DD-r2SCANH run on C₄H₄N₈ in P2₁/c, no. 14 finished: excess of the least direct gap over the band gap by DD-r2SCANH = 0.17 eV
DD-r2SCANH with spin-orbit coupling run on ZnAs₂ in P2₁/c, no. 14 finished: excess of the least direct gap over the band gap by DD-r2SCANH = 0.00 eV
DD-r2SCANH run on calcite-type ScBO3 in R-3c finished: excess of the least direct gap over the band gap by DD-r2SCANH = 0.00 eV
DD-r2SCANH with spin-orbit coupling run on ZnNa₂O₂ in P2₁/c, no. 14 finished: excess of the least direct gap over the band gap by DD-r2SCANH = 0.00 eV
DD-r2SCANH with spin-orbit coupling run on Sr₃Ge₄P₆ in P2₁/m, no. 11 finished: excess of the least direct gap over the band gap by DD-r2SCANH = 0.12 eV
DD-r2SCANH run on PON₉ in P2₁/c, no. 14 finished: excess of the least direct gap over the band gap by DD-r2SCANH = 0.03 eV
DD-r2SCANH run on P₄S₅ in P2₁/m, no. 11 finished: excess of the least direct gap over the band gap by DD-r2SCANH = 0.00 eV
DD-r2SCANH with spin-orbit coupling run on NbCu₂KS₄ in Ama2, no. 40 finished: excess of the least direct gap over the band gap by DD-r2SCANH = 0.02 eV
DD-r2SCANH with spin-orbit coupling run on SrBiO3 in P21/c finished: excess of the least direct gap over the band gap by DD-r2SCANH = 0.80 eV
DD-r2SCANH with spin-orbit coupling run on Li2MgGeO4 in Pc finished: excess of the least direct gap over the band gap by DD-r2SCANH = 0.00 eV
DD-r2SCANH with spin-orbit coupling run on AlAgO₂ in P6₃/mmc, no. 194 finished: excess of the least direct gap over the band gap by DD-r2SCANH = 1.24 eV
DD-r2SCANH with spin-orbit coupling run on Cs4AsH in C2/c finished: excess of the least direct gap over the band gap by DD-r2SCANH = 0.06 eV